Computed values

[DFT (r2SCAN)] CaAlN (P4/nmm): magnetic moment per atom = 0.00 μB/atom
[rev-vdW-DF2] triclinic TlAs4O6F (P1, triclinic): volume per atom = 18.5 A^3/atom